| Formula | Symmetry | System | Theory | Result |
|---|---|---|---|---|
| AlGeSiO₆ | P2 | (001) biaxial strain, ε = +0.8% | LDA | d_max from Ge to its first coordination shell 1.749 Å; out-of-plane strain normal to (001) -1.150 % |
| CoNi₃Ge₂Si₂ | Pm | (001) biaxial strain, ε = -2.25% | PBE | d_max from Ge to its first coordination shell 2.662 Å; out-of-plane strain normal to (001) 2.292 % |
| SnGe₃Se₄ | Pm | ε_[010] = +0.75%, uniaxial | rev-vdW-DF2 | d_max from Ge to its first coordination shell 2.637 Å; mean transverse strain ε_trans -0.282 % |
| thortveitite-type In2Ge2O7 | C2/m | -0.5% uniaxial strain along [001] | PBEsol | d_max from Ge to its first coordination shell 1.766 Å; mean transverse strain ε_trans 0.185 % |
| IrNiGe₂ | Pmn2₁ | (001) biaxial strain, ε = +1% | PBEsol | d_max from Ge to its first coordination shell 2.577 Å; out-of-plane strain normal to (001) -1.167 % |
| Pt₄GeSi₃ | Pm | ε_[100] = +2%, uniaxial | PBEsol | d_max from Ge to its first coordination shell 2.929 Å; mean transverse strain ε_trans -0.673 % |
| PtNiGe2 | Pmc21 | +2.4% uniaxial strain along [010] | PBEsol | d_max from Ge to its first coordination shell 2.903 Å; mean transverse strain ε_trans -0.751 % |
| Ba₂PbGeF₁₂ | C2/m | ε_[010] = -3%, uniaxial | PBEsol | d_max from Ge to its first coordination shell 1.823 Å; mean transverse strain ε_trans 1.180 % |
| SnGe₃O₈ | Pmmm | (001) biaxial strain, ε = -1.5% | PBE | d_max from Ge to its first coordination shell 2.006 Å; out-of-plane strain normal to (001) 0.405 % |
| PdPtGeSi | Pm | ε_[001] = -2.4%, uniaxial | r2SCAN | d_max from Ge to its first coordination shell 2.923 Å; mean transverse strain ε_trans 0.836 % |
| GeSi₅ | Cm | (001) biaxial strain, ε = +1.2% | r2SCAN | d_max from Ge to its first coordination shell 2.433 Å; out-of-plane strain normal to (001) -0.570 % |
| SnSi₇Ge₈ | Cm | (100) biaxial strain, ε = +1.2% | PBE | d_max from Ge to its first coordination shell 2.660 Å; out-of-plane strain normal to (100) -0.417 % |
| GeSi₂O₆ | C222 | (100) biaxial strain, ε = +3.6% | PBEsol | d_max from Ge to its first coordination shell 1.747 Å; out-of-plane strain normal to (100) -3.515 % |
| IrNiGeSi | Pmc2₁ | ε_[010] = -0.5%, uniaxial | PBEsol | d_max from Ge to its first coordination shell 2.768 Å; mean transverse strain ε_trans 0.197 % |
| GeC | Pm | ε_[100] = +1%, uniaxial | PBE | d_max from Ge to its first coordination shell 2.231 Å |
| SnGeSSe₃ | Pm | (001) biaxial strain, ε = +1.6% | PBE+D3(BJ) | d_max from Ge to its first coordination shell 2.636 Å; out-of-plane strain normal to (001) -2.326 % |
| Ti₂SiGe | C2/m | (001) biaxial strain, ε = +1% | PBEsol | d_max from Ge to its first coordination shell 2.899 Å; out-of-plane strain normal to (001) -0.806 % |
| Pt₃PdGeSi₃ | Pm | (010) biaxial strain, ε = +3% | PBE | d_max from Ge to its first coordination shell 2.951 Å; out-of-plane strain normal to (010) -3.749 % |
| GeSi₃ | P2/m | (001) biaxial strain, ε = +2.4% | PBEsol | d_max from Ge to its first coordination shell 2.461 Å; out-of-plane strain normal to (001) -1.156 % |
| CoGe₂ | Cmce | under 4 GPa pressure | PBEsol | d_max from Ge to its first coordination shell 2.957 Å; (V − V_0)/V_0 -2.504 % |
| SnGeSe₄ | P2/m | (100) biaxial strain, ε = +1.5% | PBE+D3(BJ) | d_max from Ge to its first coordination shell 2.625 Å; out-of-plane strain normal to (100) -2.564 % |
| Ge₅Si₃ | Cm | (001) biaxial strain, ε = -1.5% | PBE | d_max from Ge to its first coordination shell 2.480 Å; out-of-plane strain normal to (001) 0.789 % |
| CoPt₃GeSi₃ | Pm | (010) biaxial strain, ε = -1% | PBE | d_max from Ge to its first coordination shell 2.772 Å; out-of-plane strain normal to (010) 1.185 % |
| Ge₃SiO₈ | P2 | (001) biaxial strain, ε = -1% | r2SCAN | d_max from Ge to its first coordination shell 1.941 Å; out-of-plane strain normal to (001) 0.658 % |
| Ni₅Ge₃ | C2/c | under 15 GPa pressure | PBEsol | d_max from Ge to its first coordination shell 2.643 Å; (V − V_0)/V_0 -6.722 % |
| Ni2GeSi | Pmn21 | - | PBE | d_max from Ge to its first coordination shell 2.774 Å |
| PtNi₃Ge₂Si₂ | Pm | (100) biaxial strain, ε = +3.6% | PBEsol | d_max from Ge to its first coordination shell 2.843 Å; out-of-plane strain normal to (100) -3.679 % |
| RuPdNi₂Ge₄ | Pm | (001) biaxial strain, ε = +1.5% | r2SCAN | d_max from Ge to its first coordination shell 2.917 Å; out-of-plane strain normal to (001) -1.518 % |
| Pt₄Co₂Ge₃ | Amm2 | (001) biaxial strain, ε = +0.5% | PBE | d_max from Ge to its first coordination shell 2.834 Å; out-of-plane strain normal to (001) -0.715 % |
| orthorhombic NiGe | Pnma | ε_[100] = -0.75%, uniaxial | PBE | d_max from Ge to its first coordination shell 2.522 Å; mean transverse strain ε_trans 0.268 % |
| Sn₂SiGeO₈ | P1 | (010) biaxial strain, ε = +1.6% | PBEsol | d_max from Ge to its first coordination shell 1.751 Å; out-of-plane strain normal to (010) -1.090 % |
| Sn₄GeSi₇ | Pm | (001) biaxial strain, ε = -3% | PBEsol | d_max from Ge to its first coordination shell 2.596 Å; out-of-plane strain normal to (001) 1.471 % |